Calculated properties

Calculations on thermal ALD of W on W(110) from WH2Cp2, then O2, then CH3OH (doses: 10 Pa for 2 s then 100 Pa for 10 s then 100 Pa for 10 s, with 5 s purges) with a mean-field microkinetic model on r2SCAN+rVV10//rev-vdW-DF2 (worse than guessing on published processes) (remark: this model missed its lab check; the precursor already loosens a ligand as it lands; the model has no sink for the precursor's carbon, so any that stays limits growth; saturation is unsure, as dense layers rebuild the surface) yield a T_min of the ALD window (scan range 50–400 °C) of 150 °C. Calculations on the Ru(C6H6)(chd)/O2 thermal ALD process for Ru on Ru(10-11) (doses: 10 Pa for 2 s then 100 Pa for 10 s, with 5 s purges, chd: 1,3-cyclohexadiene) with a mean-field microkinetic model on r2SCAN+rVV10//rev-vdW-DF2 (worse than guessing on published processes) (remark: this model missed its lab check; the model has no sink for the precursor's carbon, so any that stays limits growth; saturation is unsure, as dense layers rebuild the surface) yield a T_min of the ALD window (scan range 50–400 °C) of 325 °C. With a mean-field microkinetic model on RPBE//rev-vdW-DF2 (worse than guessing on published processes), we obtain for thermal ALD of Mo on Mo(110) from MoH2Cp2, then HCOOH (doses: 10 Pa for 2 s then 100 Pa for 10 s, with 5 s purges) (remark: this model missed its lab check; the precursor already loosens a ligand as it lands; the model has no sink for the precursor's carbon, so any that stays limits growth) a T_min of the ALD window (scan range 50–400 °C) of 400 °C. With a mean-field microkinetic model on optB88-vdW//rev-vdW-DF2 (worse than guessing on published processes), we obtain for the thermal Cu(hfac)(cod)/H2O2 ALD process for Cu on Cu(111) (doses: 10 Pa for 2 s then 100 Pa for 10 s, with 5 s purges, cod: 1,5-cyclooctadiene, hfac: hexafluoroacetylacetonate) (remark: this model missed its lab check; the precursor already loosens a ligand as it lands; the model has no sink for the precursor's carbon, so any that stays limits growth; saturation is unsure, as dense layers rebuild the surface) a T_min of the ALD window (scan range 50–400 °C) of 200 °C. Calculations on thermal ALD of Ir on Ir(211) from Ir(EtCp)(cod), then O3 (doses: 10 Pa for 2 s then 100 Pa for 10 s, with 5 s purges, cod: 1,5-cyclooctadiene) with a mean-field microkinetic model on optB88-vdW//rev-vdW-DF2 (worse than guessing on published processes) (remark: this model missed its lab check; every site acts as a step edge in the model; the precursor already loosens a ligand as it lands; the model has no sink for the precursor's carbon, so any that stays limits growth; crowding rests on a rough rule; saturation is unsure, as dense layers rebuild the surface; near this end, the outcome rests on a by-product's vapour pressure, which is very unsure) yield a T_min of the ALD window (scan range 50–400 °C) of 350 °C. Calculations on MeCpRh(CHD)/O3/H2 thermal ALD of Rh on Rh(211) (doses: 10 Pa for 2 s then 100 Pa for 10 s then 100 Pa for 10 s, with 5 s purges, chd: 1,3-cyclohexadiene) with a mean-field microkinetic model on rev-vdW-DF2 (worse than guessing on published processes) (remark: this model missed its lab check; every site acts as a step edge in the model; the precursor already loosens a ligand as it lands; the model has no sink for the precursor's carbon, so any that stays limits growth; rests on which adsorbates are assumed to crowd each other; the precursor may go on decomposing, so the real window may end far lower; the film may be impure; by-products leave only because the model's crowding weakens their binding; the window has gaps) yield a T_min of the ALD window (scan range 50–400 °C) of 50 °C. With a mean-field microkinetic model on r2SCAN+rVV10//rev-vdW-DF2 (worse than guessing on published processes), we obtain for (0001)-oriented Co coated with Co by thermal ALD (CoCp2, then O3) (doses: 10 Pa for 2 s then 100 Pa for 10 s, with 5 s purges) (remark: this model missed its lab check; the growth of metal is probably false, as such processes give oxides; the model has no sink for the precursor's carbon, so any that stays limits growth) a T_min of the ALD window (scan range 50–400 °C) of 375 °C.